Computed values

compound; space group; case; theory; remark; result
3C-SiC; F-43m; Co on Si's site, net spin 3 μB at charge 0 and 4 μB at charge -1, in a metastable form at charge 0; DFT-r2SCAN; "a lower electronic state was found; the spin is unsure"; "generalized coordinate change ΔQ, charge states 0/-1 0.97 amu^½ Å; peak atomic displacement for the 0/-1 charge-state pair 0.07 Å"
monoclinic HfO₂; P2₁/c; (S_O + Sc_Hf) complex, charge -1, on the O site with 3 Hf at 2.04 to 2.14 Å, atom: Sc with 6 O at 2.04 to 2.58 Å and 1 S at 2.35 Å, part of the defect; HSE06 ΔSCF on r2SCAN geometries; such values missed their lab check, which had only other elements; Sc 2p XPS chemical shift vs. Sc on the Hf site (q = -1) -0.55 eV
amorphous gallium-zinc oxide (1:1 Ga:Zn); -; "Ga atom (bonded to 5 O; to 4 O without the defect; 3.92 Å from the defect) at an O vacancy (charge +2; the missing O was bonded to 2 Ga and 2 Zn; nearest metals Ga at 1.9 Å, Zn at 2.2 Å, Zn at 2.3 Å, Ga at 3.3 Å and Zn at 3.6 Å)"; DFT-r2SCAN; "not checked against measurements; a learned potential made the glass; includes a lasting rearrangement of the glass; without the cell's charged background, about 0.2 eV higher per unit of positive charge; with the core hole its sign may differ"; "Ga 1s binding energy shift in the initial-state approximation, relative to the Ga mean in the pristine film 0.70 eV; Ga 1s BE shift (initial state only, same atom, defective minus pristine) 0.29 eV"
elementary step SiH₃Cl* → SiH₃* + Cl* on the Si termination of tetragonal WSi₂(112) at 18.5 nm⁻² W precoverage; -; slab cell with a surface area of 1.24 nm²; rev-vdW-DF2; "this method missed its lab check on clean surfaces' barriers; an adsorbed state may be short-lived; the layer is metastable; no saddle, as the path falls straight to the products; a reactant or product has no intact minimum"; proposed-path peak energy vs. separately adsorbed products 1.60 eV
free-standing Al₂O₃(010) (θ parent phase, C2/m, thickness of 10 cation layers); -; indexing cell 11.8 Å × 2.9 Å × 5.6 Å, HF uptake of 3 per 64 Å² per side; r2SCAN+rVV10; "not checked against measurements; sensitive to the arrangement of H"; "magnitude of the vacuum-level offset between the two faces 0.00 eV; Δ(E_vac − E_VBM) relative to the bare film (bulk VBM, mean of the two faces) -0.22 eV"
Ge; -; (S_Ge + Hᵢ) complex, at the measured lattice, charge +1, C3v symmetry, atom: the defect's H, with 1 Ge as neighbours; DFT-r2SCAN; the cell may be too small; "largest wavenumber from the one-atom partial Hessian (rest of the lattice frozen) 2115 1/cm; single-atom vibrational frequency along the axis of intermediate stiffness with all other atoms frozen 534 1/cm; lowest principal Einstein frequency of the atom with the rest of the lattice held fixed 533 1/cm"
H_i defect in amorphous In-Y oxide, cation ratio In:Y = 5:1; -; -; DFT-r2SCAN; "a learned potential made the glass; not checked against measurements; the RPA puts such levels lower in energy; some of its traps are shallow in r2SCAN, and may ionise in a larger cell"; "standard deviation of the ε(+1/-1) transition level across defect sites 0.19 eV; site-to-site standard deviation of the +1/-1 thermodynamic transition level, allowing any energy-lowering hop in each charge state 0.19 eV"
baddeleyite (ZrO₂); -; (Nb_Zr + V_O) complex, charge -1, spin 1, on the O site with 4 Zr at a mean 2.21 Å, about C1 symmetry, nucleus: Zr with 6 O at 2.01 to 2.32 Å, 3.3 Å from the atom with the most spin; DD-PBE0 on HSE06 geometries; "hardly checked against measurements for such a metal; the isotropic part lacks core polarization"; Zr-91 spin-dipolar hyperfine constant A_dip (A∥ = A_iso + 2A_dip) 1.18 MHz
a-In–Ga–Zn–O with cation ratio In:Ga:Zn = 1:4:1; -; O atom (neighbours Ga at 1.83 Å (which has 4 O), Ga at 1.92 Å (5 O), Ga at 1.94 Å (5 O)), defect-free, melt-quenched sample 3, broadened by 1 eV, energy scale aligned to the experimental peak of ZnO; LAK with a full core hole on r2SCAN geometries; "such values missed their lab check; a learned potential made the glass"; "O K-edge XANES onset energy at σ = 0.25 Mb 532.55 eV; E_centroid (O K-edge XAS, 528–548 eV) 539.32 eV; O K-edge XAS peak position (1st of 4 peaks) 534.6 eV; E_peak (O K-edge XAS, 2nd of 4 peaks) 538.2 eV; position of the 3rd of 4 oxygen K-edge X-ray absorption peaks 542.8 eV; 4th peak energy in O K-XANES (of 4 peaks) 546.4 eV"
a 3-atom Nb cluster on bare InP(110); -; lowest form found, including any reaction with the surface; DFT-PBEsol; "the same calculation in r2SCAN+rVV10 missed its lab check; an atom lies within the surface; it reacts with the surface, and a lower structure may well be missing; the program warned about an electronic state"; cluster binding energy per atom with respect to atoms in vacuum (> 0 if bound) 7.13 eV
Cu; Fm-3m; ordered alloy with Ni on 1 of 16 Cu sites, neutral Cu15Ni cell of symmetry Im-3m; DFT-PBEsol; -; mean a-axis lattice parameter in terms of the host cell 3.554 Å
gas-phase reaction [ZnMe(OEt)]2 → 2 ZnMe(OEt); -; -; a collision-limit estimate on PBE0-D3(BJ); not checked against measurements; "common logarithm of an upper bound on the high-pressure-limit rate constant in s⁻¹ at 200 °C 2.4; common logarithm of an upper bound on the high-pressure-limit rate constant in s⁻¹ at 300 °C 5.3; common logarithm of an upper bound on the high-pressure-limit rate constant in s⁻¹ at 400 °C 7.3"
amorphous indium-gallium oxide (2:1 In:Ga); -; "nearest metal to an H on metal at an O vacancy holding one H (charge -1; with two electrons trapped on metals)"; LAK ΔSCF on r2SCAN geometries; "not checked against measurements; a learned potential made the glass; most sites may ionize in a larger cell; some sites aren't minima in HSE06; some sites include a lasting rearrangement of the glass; most sites are probably less stable than at charge +1"; 1σ spread of the Ga 2p core-level binding-energy shift over 15 sites where that atom is Ga 0.31 eV
α-cristobalite SiO₂(101) with a single-silanol density of 4.9 nm⁻²; -; "band of the rock of CH3 bonded to Si (mixed with the antisymmetric Si-C stretch of CH3 bonded to Si; the 2nd highest in wavenumber of 3 such; 2 modes per cell) at the reacting site before the step O-SiMe3* + AlCl3 → O-AlCl2* + SiMe3Cl (earlier: SiMe3(NMe2) binds at O-H and loses NMe2 as HNMe2), 1.6 nm² per periodic cell"; r2SCAN+rVV10; such values missed their lab check in r2SCAN+rVV10; "lowest harmonic frequency in the band 758 1/cm; maximum harmonic wavenumber among the band's modes 768 1/cm"
one HCl molecule on free-standing graphene with a hexagonal pore made by removing one C6 ring; -; dissociative chemisorption state; r2SCAN+rVV10; one such state, which may not be the lowest; "greatest distance by which a membrane atom is displaced 0.09 Å; net magnetic moment 0.00 Bohr magnetons; m_opp,max within the PAW sphere 0.56 Bohr magnetons; largest on-site moment in the PAW sphere, magnitude 0.56 Bohr magnetons"
IrCl₃(a) → IrCl₂(a) + Cl(a) on the Ir(111) surface with a preadsorbed oxygen density of 9.7 atoms/nm²; -; slab cell with a surface area of 1.03 nm²; harmonic transition-state theory on rev-vdW-DF2; "this method missed its lab check on clean surfaces' barriers; the layer rearranges into a higher form than its reference, and a lower one may exist; the search may have missed a lower arrangement of the layer; may be too fast, as any rise to the separated fragments isn't counted"; "log10(k1/s⁻¹), forward step, T = 200 °C 7.9; log10(k1/s⁻¹), forward step, T = 300 °C 8.9; log10(k1/s⁻¹), forward step, T = 400 °C 9.6; base-10 logarithm of the reaction probability per incident gas molecule at 300 °C, if not blocked by the layer 0.0"